r2SCAN run on trigonal Al₃As₂GaSb₂ (P3m1) finished: unit cell dimension a = 4.178 Å, unit-cell edge length c = 13.80 Å, mass density = 4.330 g/cm³, mean nearest-neighbour distance = 2.522 Å
HSE06 run on Sc2AlN3 (Immm) finished: unit cell dimension a = 3.066 Å, b-axis length = 4.433 Å, unit-cell edge length c = 9.186 Å, mass density = 4.227 g/cm³, mean nearest-neighbour distance = 2.128 Å, min. N–1NN distance = 2.094 Å
r2SCAN run on hexagonal CaS₂Y (P6₃/mmc) finished: unit cell dimension a = 3.908 Å, unit-cell edge length c = 13.36 Å, mass density = 3.630 g/cm³, mean nearest-neighbour distance = 2.787 Å
r2SCAN run on trigonal Ga₂Ir₂MgY (P-3m1), -1% biaxial strain in the (0001) plane finished: unit cell dimension a = 4.273 Å, unit-cell edge length c = 6.601 Å, mass density = 10.13 g/cm³, mean nearest-neighbour distance = 2.624 Å, min. Ir–1NN distance = 2.483 Å, maximum first-shell bond length around iridium = 2.729 Å
r2SCAN run on tetragonal In₃Ti (I4/mmm) finished: unit cell dimension a = 4.187 Å, unit-cell edge length c = 9.589 Å, mass density = 7.752 g/cm³, mean nearest-neighbour distance = 2.960 Å
r2SCAN run on monoclinic K₂SbScTe₄ (P2/m) finished: unit cell dimension a = 7.675 Å, b-axis length = 4.390 Å, unit-cell edge length c = 8.516 Å, mass density = 4.573 g/cm³, mean nearest-neighbour distance = 3.125 Å, conventional unit cell angle β = 107.1 degrees
HSE06 run on MgCdZn5O7 (R3m) finished: unit cell dimension a = 3.269 Å, unit-cell edge length c = 56.64 Å, mass density = 5.472 g/cm³, mean nearest-neighbour distance = 1.982 Å
PBEsol run on rock-salt PbSe (Fm-3m) finished: unit cell dimension a = 6.106 Å, mass density = 8.348 g/cm³, mean nearest-neighbour distance = 3.053 Å, Se–neighbour distance averaged over the 6 closest atoms = 3.053 Å; vs experimental value: a = 6.124 Å (298 K), density = 8.1 g/cm³ (clausthalite, cubic, single crystal)